{"formula": "free pair of neutral silver and thallium atoms", "case": "energetically lowest electronic state obtained", "xc": "scalar-relativistic r2SCAN", "energy gap between the two lowest electronic configurations found at 0.6 Å [eV]": 0.61, "energy gap between the two lowest electronic configurations found at 0.7 Å [eV]": 0.93, "energy gap between the two lowest electronic configurations found at 1 Å [eV]": 0.62, "energy gap between the two lowest electronic configurations found at 1.1 Å [eV]": 0.33, "energy gap between the two lowest electronic configurations found at 1.3 Å [eV]": 0.83, "energy gap between the two lowest electronic configurations found at 1.4 Å [eV]": 0.13}
{"formula": "crystalline Si₃Ge (P-4m2) with 3.8×10²⁰ cm⁻³ of B impurities at 3.12% Ge-site occupancy", "case": "atomically ordered alloy, neutral dopants on a regular lattice, r2SCAN cell of the dopant-free crystal, SOC off", "xc": "r2SCAN", "remark": "not checked against measurements", "Fermi level position below the VBM in a rigid-band model of the undoped host with the same number of holes [eV]": 0.187, "density of states at the Fermi energy for a rigid-band model of the pristine host with equal hole density [per eV per cm³]": 3.4e+21}
{"formula": "O vacancy near the interface between amorphous Al₂O₃ and bixbyite In₂O₃(001), Al₂O₃ on top", "case": "4.8 Å into the bixbyite In2O3 from interface 2, total charge +1, reaction: H in the O vacancy → the vacancy + H on a nearby anion", "xc": "r2SCAN", "remark": "one path at one site in one model; not checked against measurements", "E_a (forward) [eV]": 1.55, "barrier height for the reverse reaction [eV]": 0.84, "energy of reaction (final minus initial state) [eV]": 0.71}
{"formula": "cubic CaF₂", "sg": "Fm3̄m, No. 225", "case": "(110) cleavage, fluorite phase, cleavage across a 1.92 Å interlayer gap, exposing calcium and fluorine on each face", "xc": "r2SCAN", "remark": "on a k-mesh that may miss the band edges", "theoretical band gap at a rigid opening of 0.15 Å [eV]": 7.93, "theoretical band gap at a rigid opening of 0.3 Å [eV]": 7.78, "theoretical band gap at a rigid opening of 0.45 Å [eV]": 7.60, "theoretical band gap at a rigid opening of 0.49 Å [eV]": 7.56, "theoretical band gap at a rigid opening of 0.6 Å [eV]": 7.41, "theoretical band gap at a rigid opening of 0.8 Å [eV]": 7.14}
{"formula": "wurtzite GaN", "case": "F_{N}-v_{Ga}, spin-polarized, total moment 1 μB at charge state 0 and 0 μB at charge state -1", "xc": "r2SCAN", "remark": "this method missed its lab check", "E(0/-1) - E_VBM [eV]": 1.06, "E_CBM - E(0/-1) [eV]": 1.30}
{"formula": "tetragonal P42/nmc ZrO₂ with Ce substituting 6.25% of the cations", "case": "-1% biaxial strain relative to the polar phase's (111) plane, lowest-energy orientation for this phase, one Zr₃₀Ce₂O₆₄ SQS cell", "xc": "LDA", "remark": "not checked against measurements", "mean optical dielectric constant": 5.76}
{"formula": "amorphous-phase InGaZnO₄", "case": "O atom (of a hydroxyl; neighbours Zn at 1.91 Å (which has 4 O), Ga at 2.13 Å (5 O), In at 2.31 Å (6 O); H at 0.979 Å; 0.98 Å from the defect) at interstitial H (charge +1; as a hydroxyl; nearest metals Zn at 2.2 Å, In at 2.5 Å, In at 2.6 Å, Ga at 2.6 Å and In at 2.7 Å), 1 eV line broadening, absolute energy scale set by the measured peak of ZnO", "xc": "r2SCAN with a full core hole", "remark": "such values missed their lab check; a learned potential made the glass", "E_onset (O K-edge, σ = 0.25 Mb) [eV]": 533.86, "centre of gravity of the oxygen K-edge X-ray absorption spectrum over 528–548 eV [eV]": 539.32, "E_peak of the O K-edge absorption (single peak) [eV]": 536.5}
{"formula": "gaseous CrOF2⁻", "case": "quartet, anion of: difluorooxochromium", "xc": "ωB97X-D3(BJ)", "harm. freq. (mode 1/6, ascending) [cm^-1]": 133, "harm. freq. (mode 2/6, ascending) [cm^-1]": 168, "harm. freq. (mode 3/6, ascending) [cm^-1]": 242, "harm. freq. (mode 4/6, ascending) [cm^-1]": 531, "harm. freq. (mode 5/6, ascending) [cm^-1]": 612, "harm. freq. (mode 6/6, ascending) [cm^-1]": 975}
{"formula": "RhO(chd) adsorbed on Rh(111)", "case": "chd: 1,3-cyclohexadiene", "xc": "RPBE//rev-vdW-DF2", "remark": "the same calculation in rev-vdW-DF2 missed its lab check", "E_f (vs. Rh(s), CH₄(g), H₂O(g), H₂(g)) [eV]": 8.09}
{"formula": "gas-phase electron–IrOF₃ collision process yielding the IrF₃⁺ fragment ion, a neutral O atom and 2 free electrons", "xc": "ωB97M-V//ωB97X-D3(BJ)", "remark": "not checked against measurements; unsure, as CCSD(T) disagrees; includes a large, rough spin-orbit shift; a ground state's spin is unsure", "E_th (thermochemical, 0 K) [eV]": 14.54}
{"formula": "the gas-phase dissociation TiO(OH)2⁺ → TiO(OH)⁺ + OH", "xc": "ωB97M-V//ωB97X-D3(BJ)", "remark": "not checked against measurements", "dissociation energy at 0 K [eV]": 2.22}
{"formula": "180° polarization domain wall on (314̄0) in wurtzite-structure MgSe", "case": "kinked IDB*, kink spacing 3½ cells, migrating by kink motion", "xc": "HSE06 on r2SCAN+rVV10 geometries", "remark": "not checked against measurements; small changes of the gap are unreliable", "theoretical band gap (of a single domain, on the supercell's k-mesh) [eV]": 3.62, "theoretical band gap (with the walls, on the supercell's k-mesh) [eV]": 3.57, "valence-band edge shift with respect to the single domain [eV]": 0.07, "E_c − E_c(single domain) [eV]": 0.02}